Computed values

* scheelite-type YVO4, neutral vanadium vacancy (Vac_V), cell size N_atoms = 24: OFR2 theoretical ε(lowest unoccupied) − ε(highest occupied) 0.000 eV
* BaCu2O4 (space group I41/a), Cl substituting for O, 1 in 16: HSE06 (remark: doubtful) theoretical largest spacing between adjacent energy levels near the Fermi level 1.326 eV